First-principles data

Q: What does r2SCAN+rVV10 give for a bilayer of ZrSSe (S-Zr-Se from the bottom) sliding from AbC AcB to AbC BaC stacking (sites lettered from the bottom, anions in capitals)?
A: The lattice constant (fixed at the monolayer value) is 3.733 Å.